formula; symmetry; method; V/N [Å³ per atom]
Al2Pd5Zn; Cmmm, #65; PET-OMat-S (machine-learned potential); 14.7